formula & space group & case & method & remark & result \\
\hline
elemental rhodium & Fm3̄m & [100] tensile test at a constant confining pressure of 4 GPa, other stresses relaxed, stress and strain measured from the hydrostatically compressed state & DFT (r2SCAN) & run without spin, though a magnetic state lies lower at the highest stress; past the first instability in r2SCAN & transverse strain along [010] at 27.5% tensile strain -6.0 %; transverse strain along [010] at 30% tensile strain -6.4 %; transverse strain along [010] at 32.5% tensile strain -6.7 %; transverse strain along [010] at 35% tensile strain -7.0 %; transverse strain along [010] at 37.5% tensile strain -7.2 % \\
zero-bias MIM junction of FE Hf₀.₅Zr₀.₅O₂(001) (Pca2_1) with Pt(110) on both sides & - & 8 cation planes thick, ordered alloy, fcc Pt strained to fit the film, abrupt single-domain model, polarization counted from cubic fluorite, polarized from bottom to top, with one O moved from the film's outermost layer into the electrode at the bottom interface, one per 79 Å², neutral cell & RPBE on r²SCAN+rVV10 geometries & not checked against measurements; the electrode is strained by up to 5.7%; an electrode reconstructed; the defect is spread over several sites; an unfinished lab check has two electrodes in the wrong order & energy change on moving that oxygen atom into the electrode 2.47 eV \\
gaseous BH3(SMe2) & - & name: (dimethyl sulfide)trihydridoboron & ωB97M-V//ωB97X-D3(BJ) & - & S(3p) character of the hole left by vertical ionisation 53 %; H(1s) character of the hole left by vertical ionisation 27 %; B(2p) character of the hole left by vertical ionisation 13 %; √⟨r²⟩ of the orbital emptied upon vertical ionization 1.8 Å \\
α-cristobalite SiO₂(101) with OSiMe3 and OH coverages of 2.4 and 2.4 nm⁻² & - & C atom (in C2H4O; bonded to 3 H and C) of reacted MeCHO (turned into C3H7O (with CH3 from the slab, on Si)), adsorbed at a surface density of 0.61 × 10¹⁴ per cm² & HSE06 ΔSCF on r²SCAN+rVV10 geometries & its lab check passed, but had no case like this; one of several forms of this termination; other products may be lower & C 1s XPS binding energy referred to the vacuum level of the surface before adsorption and calibrated to a single measured peak 289.95 eV \\
InGaZnO₄ in a low-density amorphous state at 4.75 g/cm³ & - & O atom (neighbours Ga at 1.86 Å (which has 4 O), Ga at 1.95 Å (4 O), In at 2.05 Å (5 O)), melt-quench model no. 1, without defects & DFT (r2SCAN) & not checked against measurements; a learned potential made the glass & initial-state oxygen 1s core-electron binding energy minus its mean value in the film without defects 0.52 eV \\
CHC on N-precovered Ru(0001) (5.9 N/nm²) & - & 1.02 nm² surface supercell & optB88-vdW//rev-vdW-DF2 & the same calculation in rev-vdW-DF2 missed its lab check on clean surfaces & formation energy with CH₄(g) and H₂(g) as reference states 2.81 eV; ΔE_ads relative to the clean surface (positive = weaker adsorption) 0.85 eV \\
beta-trisilicon tetranitride & P6₃/m & complex formed by a missing N atom and a Si-on-N antisite defect, at N sites with 3 Si neighbors (average 1.73 Å) and 3 Si neighbors (average 1.74 Å), spin moment 1 μB in the +1 charge state and 0 μB in the 0 charge state, with the +1 charge state in a metastable structure & HSE06 + one-dimensional multiphonon theory & such values missed their lab check badly, and real capture can be far faster & direct non-radiative multiphonon capture cross-section for holes at 300 K, defect initially in charge state 0 9.8e-16 cm²; direct non-radiative multiphonon capture cross-section for holes at 150 K, defect initially in charge state 0 1.1e-15 cm²; direct non-radiative multiphonon capture cross-section for holes at 450 K, defect initially in charge state 0 1.1e-15 cm²; direct multiphonon hole capture coefficient at 300 K for the defect in charge state 0 1.1e-08 cm³/s; local Arrhenius activation energy of the cross-section for capturing a hole at charge 0, near 300 K 0.00 eV \\
reaction Ni(iPr-dad)2(g) + 3 Al(N(CH3)2)3(g) → NiAl3(s) + 3 HN(CH3)2(g) + 6 CH3CCH(g) + 10 HCN(g) + 31/2 H2(g) & - & iPr-dad: 1,4-diisopropyl-1,4-diazabutadiene & rev-vdW-DF2 & this method missed its lab check, putting depositions too far uphill & E_elec(products) − E_elec(reactants) 34.45 eV; reaction Gibbs energy at 200 °C with all gaseous species at partial pressures of 1 bar 8.13 eV; reaction Gibbs energy at 300 °C with all gaseous species at partial pressures of 1 bar 3.60 eV; reaction Gibbs energy at 400 °C with all gaseous species at partial pressures of 1 bar -0.94 eV \\
the fourth intermediate in the aqueous cleavage of the Si-N bond of Si(NH2)2F-NHSiH3 (a cluster model of silicon nitride) by water (helped by HF) & - & 3 further explicit waters, etchant at 1 mol/L, associative path; at this point: adduct & ωB97M-V/SMD//B3LYP-D4 & - & Si-N Wiberg bond order (bond to the leaving group) 0.67; IAO charge on the central Si atom 1.81 e; leaving-nitrogen IAO charge -1.20 e \\
α-aluminum(III) oxide & - & complex formed by a missing O atom and F substituting for O, charge 0, spin 1/2, about C1 symmetry, nucleus: O with 4 Al at 1.85 to 1.97 Å, 3.37 Å from the atom with the most spin & PBEsol on HSE06 geometries & - & Fermi contact hyperfine coupling a_iso of ¹⁷O -30.2 MHz; ¹⁷O axial hyperfine parameter b with A∥ = a + 2b -2.78 MHz; ¹⁷O quadrupole coupling constant 2.09 MHz; ∫(ρ↑ − ρ↓) dV over the atom's Voronoi cell 0.022 electrons \\
gaseous FeCpCl & - & name: chloro(cyclopentadienyl)iron & ωB97M-V//ωB97X-D3(BJ) & - & Fe 3d character of the excess-electron orbital in the relaxed anion 73 %; Fe 4s character of the excess-electron orbital in the relaxed anion 23 %; root-mean-square radius of the excess electron's orbital at the optimized anion geometry 1.3 Å \\
clean NiSi(010) slab (Miller indices referred to the Pnma cell with b shortest) & - & C atom (bonded to O and Mo, and to Si and Ni of the surface) of intact adsorbed Mo(CO)6, adsorbed at a surface density of 0.89 × 10¹⁴ per cm² & PBEsol ΔSCF on r²SCAN+rVV10 geometries & its lab check passed, but had no case like this; the thin slab distorts; the surface is metastable, as it has a lower form; at best metastable, as a reacted form is lower; a bond of the surface opens & binding energy E_b of the carbon 1s level with respect to the Fermi energy after calibration to one experimental line 284.34 eV \\
gas-phase dissociation AlH3(NCMe) → AlH2(NCMe) + H & - & NCMe: acetonitrile & PBE0-D3(BJ)//ωB97X-D3(BJ) & not checked against measurements & bond dissociation energy at 0 K 3.17 eV \\
CaCu₅ & P6/mmm & - & DFT (PBEsol) & not checked against measurements & square of the intraband plasma energy along the a axis 32.7 eV²; squared Drude plasma frequency (ħω_p)² along c 63.4 eV² \\
NiAl & Pm-3m & free-standing 0.72 nm thick (100) film, 5 atomic layers, both faces Al-terminated, with 6.1 N atoms/nm² adsorbed in an ordered layer on the top face & DFT (r2SCAN) & this method missed its lab check on elements' work functions & average work function of the top and bottom surfaces 4.06 eV \\
amorphous HfO₂ surface with an OH density of 6.7 nm⁻² & - & hexanethiol adsorbed, 1.19 nm² surface unit cell & transition-state theory on rev-vdW-DF2//r²SCAN+rVV10 & not checked against measurements; one patch of a glass that a learned potential made & Arrhenius desorption activation energy of the intact molecule at 250 °C 0.97 eV; log10 of the first-order rate constant for molecular desorption in s⁻¹ at 150 °C 6.6; log10 of the first-order rate constant for molecular desorption in s⁻¹ at 250 °C 8.8; log10 of the first-order rate constant for molecular desorption in s⁻¹ at 350 °C 10.3; log10 of the first-order rate constant for molecular desorption in s⁻¹ at 450 °C 11.3 \\
dissociative electron attachment to gas-phase LaI₂ yielding I⁻ and LaI & - & - & ωB97M-V//ωB97X-D3(BJ) & not checked against measurements; a ground state's spin is unsure; spin-contaminated & thermochemical threshold E_th(0 K) 0.75 eV \\
reaction Rh(acac)3* + H* → Rh(acac)2* + Hacac* on Al/Rh-terminated RhAl(110) & - & Hacac: acetylacetone (enol), acac: acetylacetonate & harmonic transition-state theory on RPBE//rev-vdW-DF2 & a lower path, on which other bonds change too, may exist; only an estimate, as no saddle converged & base-10 logarithm of the per-site forward rate constant in s⁻¹ at 200 °C and unit coverages 4.1; base-10 logarithm of the per-site forward rate constant in s⁻¹ at 300 °C and unit coverages 5.8; base-10 logarithm of the per-site forward rate constant in s⁻¹ at 400 °C and unit coverages 7.0; base-10 logarithm of the per-site reverse rate constant in s⁻¹ at 300 °C and unit coverages 6.9 \\
gaseous InBrI & - & name: bromoiodoindium & PBE0-D3(BJ)//ωB97X-D3(BJ) & not checked against measurements; probably a little low, as the bonds to iodine come out too short & electron affinity at the fixed neutral geometry 2.56 eV; negative-ion vertical detachment energy 3.42 eV \\
amorphous InGaZnO_x (In/Ga/Zn molar ratio 2/1/2) & - & O atom (bonded to 1 In, 1 Ga and 1 Zn; 3.50 Å from the defect) at an O vacancy (charge 0; the missing O was bonded to 2 In and 2 Zn; nearest metals In at 2.0 Å, In at 2.2 Å, Zn at 2.6 Å, Zn at 3.1 Å and In at 3.7 Å) & DFT (r2SCAN) & such values missed their lab check; a learned potential made the glass; it may ionize in a larger cell & ¹⁷O quadrupole coupling constant (C_Q) 4.14 MHz; asymmetry parameter η of the electric field gradient tensor 0.35 \\
2H-MoS2 (P63/mmc) with Nb on 4.17% of the Mo sites (7.7×10²⁰ cm⁻³) & - & bulk layered crystal, periodic array of neutral dopants, at the undoped r2SCAN+rVV10 lattice, no spin-orbit coupling & LAK on r²SCAN+rVV10 geometries & the same calculation in HSE06 missed its lab check & theoretical E_g(charged) − E_g(neutral) for the undoped host with as many holes in jellium 0.005 eV; hole optical mass in the jellium-doped pure host at equal carrier density 0.855 m_e; unscreened Drude plasma frequency of the pure host with equivalent jellium-compensated hole doping 1.11 eV \\
O2 adsorbed on hydroxylated rutile SnO2(110), with 4.7 terminal OH and 4.7 bridging OH per nm² & - & coverage 0.78 per nm², intact & rev-vdW-DF2//r²SCAN+rVV10 & not checked against measurements; depends on the slab's thickness & E_ads (negative for stable adsorption) -0.10 eV \\
hydrogenated amorphous silicon (a-Si:H) containing 10% hydrogen (H₁₂Si₁₀₈ supercell) & - & reaction Si-H + H2 → Si-H + H2 of one molecule with one Si-H bond, at one 1.49 Å bond picked as typical, with the attacked Si bonded to 1 H and 3 Si, and the leaving H to 1 Si & r²SCAN+rVV10 & barely checked against measurements; a learned potential made the glass; other bonds change too; probably about 0.2 eV too low, to judge by coupled cluster on molecules & reaction barrier measured from the molecule's most stable state beside the bond 2.28 eV \\
copper & Fm3̄m & complex of an interstitial B atom and a substitutional P_Cu defect, supercell of 108 sites, pair distance 4.03 Å, 1 shared host neighbour, B with 6 neighbouring Cu & RPBE on rescaled r²SCAN geometries & not checked against measurements; the lone B has another site of nearly the same energy & E_bind (> 0 attractive, < 0 repulsive) 0.041 eV \\